First-principles data

Task: estimate the GGA-PBEsol result for titanium phosphide (TiP) (P63/mmc, #194).
Answer: near-Fermi-level density of states (DOS, window half-width ≈ 0.2 eV) 0.353 states/eV per atom